Computed values

WSSe, 2D sheet by r²SCAN (remark: doubtful: it includes the strain energy of another functional's geometry) → formation energy per atom -0.73 eV per atom
Ag5CuSn2 (Pmm2, no. 25) by rSCAN (remark: doubtful: it includes the strain energy of another functional's geometry) → formation energy per atom 0.06 eV per atom
VTe2, sheet by rev-vdW-DF2 → largest local spin magnetic moment μ_spin 0.987 μ_B
MgZnCd2O4 (P-4m2, no. 115), 2 + 2 superlattice by PBEsol → mass density 5.646 g/cm^3, avg. NN distance r_NN 2.037 Å, a 3.376 Å, lattice parameter c 19.54 Å, average distance between Zn and its 4 nearest neighbours 1.986 Å, average distance between Mg and its 4 nearest neighbours 1.985 Å
RuCoZnSi (F-43m) by SevenNet-l3i5 (machine-learned potential) → formation energy per atom -0.31 eV per atom
MoSe2, 2D sheet by PBE (remark: doubtful: it includes the strain energy of another functional's geometry) → formation energy per atom -0.64 eV per atom
Rb2Li2SeS (P4mm, no. 99), 1 + 1 superlattice by PBE+D3(BJ) (remark: doubtful: it includes the strain energy of another functional's geometry) → formation energy per atom -1.28 eV per atom
HfZrCN (P3m1, no. 156), 1 + 1 superlattice by LDA → V/N 11.8 Å³ per atom
MgZnCd2Se4 (Pc), 2 + 2 superlattice by PBE+D3 (remark: doubtful: it includes the strain energy of another functional's geometry) → formation energy per atom -0.78 eV per atom
GeSSe, sheet, two layers, turned 180°, S over Se by PBE+D3(BJ) → theoretical band gap 0.00 eV
SnGeSe4 (P-3m1), 1 + 1 superlattice by PBE+D3(BJ) → mass density 5.909 g/cm^3, avg. NN distance r_NN 2.657 Å, a 3.731 Å, lattice parameter c 11.82 Å, average distance between Sn and its 6 nearest neighbours 2.703 Å, average distance between Ge and its 6 nearest neighbours 2.611 Å
WMoCo3Ni3 (P-6m2, no. 187), 1 + 1 superlattice by MACE-MPA-0 (machine-learned potential) → K_0 244 GPa
NiSn (P63/mmc) by LAK → density of states N(E) averaged over approximately E_F ± 0.4 eV 0.475 states/eV per atom
CuNbO3 (R-3c) by LDA (remark: doubtful) → harmonic mean of the directional hole effective masses 2.490 m_e
TiMo2RuCN (Pmm2, no. 25), 2 + 2 superlattice by PET-OMAD-S (machine-learned potential) → Hill-averaged shear modulus G_H 118.1 GPa, isotropic Young's modulus in the Voigt–Reuss–Hill (VRH) scheme 305.2 GPa, isotropic Poisson ratio (VRH) 0.292, polycrystalline longitudinal sound velocity 6.809 km s⁻¹, transverse elastic wave velocity in the polycrystal 3.689 km s⁻¹, Debye temperature from elastic constants 539.9 K
CsRbCu2S4 (Amm2, no. 38), 1 + 1 superlattice by PBEsol → formation energy per atom -0.58 eV per atom
BiSb (P2/m, no. 10), 3 + 3 superlattice by PBEsol (remark: doubtful: differences from other cells or methods may come from unequal k-meshes, smearings or other settings) → density of states N(E) averaged over approximately E_F ± 0.4 eV 0.206 states/eV per atom
ScSbTe3, 2D sheet, two layers, turned 180°, Te over a deeper Te by LDA → bilayer E_bind per unit area 0.268 J/m^2
V2NbCN2 (Amm2, no. 38) by PBEsol → V/N 9.8 Å³ per atom
CdBr2, 2D sheet by HSEsol → E_vac − E_VBM 8.09 eV
vacancy-ordered double perovskite Cs2SnBr6 (Fm-3m, no. 225) by PBEsol → m_e* 0.34 m_e
Y2TaNbO8 (P1, no. 1), 2 + 2 superlattice by PBE → harmonic mean of the directional hole effective masses 1.920 m_e
Cd3HgS2Te2 (P3m1, no. 156) by LDA (remark: doubtful) → elastic tensor component C44 11.91 GPa, isotropic Poisson ratio (VRH) 0.386, polycrystalline longitudinal sound velocity 3.347 km s⁻¹, transverse elastic wave velocity in the polycrystal 1.440 km s⁻¹, Debye temperature from elastic constants 157.9 K
SnSeTe, 2D sheet by LDA → density of states N(E) averaged over approximately E_F ± 0.2 eV 0.438 states/eV per atom